MACE-MPA-0 (machine-learned potential) run on Pd2Pt2Al [I4/mmm] finished: atomic volume = 15.0 Å3/atom
DFT-r2SCAN run on ZrS2 (zirconium disulfide), freestanding sheet finished: electron affinity χ = 5.23 eV
DFT-r2SCAN run on ordered In0.5Ga0.5Se [R-3m] finished: mass per unit volume = 5.960 g/cm³, mean nearest-neighbor separation = 2.847 Å
SOGGA11 run on Sr3V2O8 (strontium orthovanadate) [C2], -0.8% (001) biaxial strain (remark: doubtful) finished: conduction-band effective mass = 2.49 m0
DFT-PBEsol run on Be2Zn3SSe4 [I-4m2] finished: atomic volume = 19.5 Å3/atom
DFT-r2SCAN run on ordered Mg0.25Zn0.75Se [P-43m] finished: min. optical phonon freq. at Γ (imag. as negative) = 73.72 cm^-1
SCAN+rVV10 run on PtPdHgIn [Pmmm] finished: DOS within ~0.2 eV of E_F = 0.411 states/eV per atom, Fermi velocity averaged over the Fermi surface = 7.152 10⁵ m/s
optB86b-vdW run on Fe6GaCd [P4/mmm] finished: net magnetization = 1.81 μ_B/atom
DFT-r2SCAN run on Zr2MgN [Cmcm] finished: Debye temperature Θ_D from the average sound velocity = 471.0 K
GAM run on Ta3Rh [Cmcm] finished: DOS within ~0.2 eV of E_F = 0.888 states/eV per atom
DFT-r2SCAN run on Ti6PdPt [Pm-3] finished: DOS within ~0.2 eV of E_F = 1.219 states/eV per atom
HSE06+BSE run on Ba3As2O8 [R-3m] finished: binding energy of the lowest Q = 0 exciton = 1.084 eV, refractive index at 589 nm including excitonic effects = 1.907